{"compound": "Cu2CdSnO4", "space_group": "C2/m, monoclinic", "system": "-1% biaxial strain in the (001) plane", "method": "PBEsol", "lattice constant a [Å]": 11.65, "lattice constant b [Å]": 3.226, "lattice constant c [Å]": 5.956, "density [g/cm³]": 6.350, "mean distance to the nearest neighbour [Å]": 1.904, "shortest distance from O to its first shell of neighbours [Å]": 1.818}
{"compound": "Zn3PAs", "space_group": "Cmme", "method": "PBEsol", "lattice constant a [Å]": 7.870, "lattice constant b [Å]": 8.240, "lattice constant c [Å]": 5.795, "density [g/cm³]": 5.338, "mean distance to the nearest neighbour [Å]": 2.449}
{"compound": "TaNbC2", "space_group": "P4/mmm", "method": "PBE", "lattice constant a [Å]": 3.167, "lattice constant c [Å]": 4.477, "density [g/cm³]": 11.01, "mean distance to the nearest neighbour [Å]": 2.239}
{"compound": "Pb3S2Se", "space_group": "I4/mmm, tetragonal", "system": "+1% uniaxial strain along [001]", "method": "r2SCAN", "lattice constant a [Å]": 4.272, "lattice constant c [Å]": 18.30, "density [g/cm³]": 7.603, "mean distance to the nearest neighbour [Å]": 2.993, "shortest distance from Se to its first shell of neighbours [Å]": 3.021, "longest distance from Se to its first shell of neighbours [Å]": 3.112}
{"compound": "InGaO3", "space_group": "Cm, monoclinic", "method": "PBE", "lattice constant a [Å]": 12.55, "lattice constant b [Å]": 3.222, "lattice constant c [Å]": 6.429, "density [g/cm³]": 6.175, "mean distance to the nearest neighbour [Å]": 1.975, "β of the conventional cell [°]": 105.8}
{"compound": "SnReS2Se2", "space_group": "P3m1, trigonal", "system": "-3% uniaxial strain along [11-20]", "method": "PBE+D3(BJ)", "lattice constant a [Å]": 3.509, "lattice constant c [Å]": 11.97, "density [g/cm³]": 7.028, "mean distance to the nearest neighbour [Å]": 2.516, "shortest distance from Sn to its first shell of neighbours [Å]": 2.540, "longest distance from Sn to its first shell of neighbours [Å]": 2.737}
{"compound": "cubic perovskite SrTiO3", "system": "at 5 GPa", "method": "PBEsol", "lattice constant a [Å]": 3.863, "density [g/cm³]": 5.286, "mean distance to the nearest neighbour [Å]": 2.091, "shortest distance from Sr to its first shell of neighbours [Å]": 2.731, "longest distance from Sr to its first shell of neighbours [Å]": 2.731, "change in volume [%]": -2.517, "expt.": "SrTiO3 (Pm-3m) at ambient pressure: a = 3.91 Å (single crystal, substrate, X-ray diffraction), density = 5.12 g/cm³ (293 K)"}
{"compound": "Bi2O3", "space_group": "P-3m1, trigonal", "system": "at 4.5 GPa", "method": "PBE", "lattice constant a [Å]": 3.854, "lattice constant c [Å]": 5.918, "density [g/cm³]": 10.16, "mean distance to the nearest neighbour [Å]": 2.380, "shortest distance from Bi to its first shell of neighbours [Å]": 2.314, "longest distance from Bi to its first shell of neighbours [Å]": 2.347, "expt.": "Bi2O3 (bismite, P21/c) at ambient pressure: density = 9200 kg/m³ (298 K)"}